| Crystal | Case | Functional | Remark | Result |
|---|---|---|---|---|
| amorphous RuO₂ film on Ru(0001) bearing 3.8 OH/nm² (model of the native oxide on Ru) | reaction [C6H5N]H* + Ru(EtCp)2 → [C6H5N]Ru(EtCp)* + EtCpH (Ru(EtCp)2 = bis(ethylcyclopentadienyl)ruthenium) at a full inhibitor layer of aniline (bound by aniline + OH* → C6H6N* + H2O; 3.8 per nm²), less one molecule per cell,, in-plane cell area 1.57 nm², pressure of the gas 10 Pa | transition-state theory on r2SCAN+rVV10 | not checked against measurements; its electronic state is in doubt; one patch of a glass that a learned potential made; with estimated vibrations | log10 of the net rate per site in s⁻¹ at 150 °C, ignoring competing reactions -24.2; log10 of the net rate per site in s⁻¹ at 250 °C, ignoring competing reactions -19.5; log10 of the net rate per site in s⁻¹ at 350 °C, ignoring competing reactions -16.5 |
| amorphous MoO3 with 4.1 OH per nm² (a model of molybdenum's native oxide) | reaction O-H* + Hf(MeCp)2Me2 → O-Hf(MeCp)2Me* + CH4 (Hf(MeCp)2Me2 = dimethylbis(methylcyclopentadienyl)hafnium), 1.46 nm² cell | r2SCAN+rVV10 | not checked against measurements; one patch of a glass that a learned potential made | overall reaction energy, separated reactants to separated products -2.94 eV |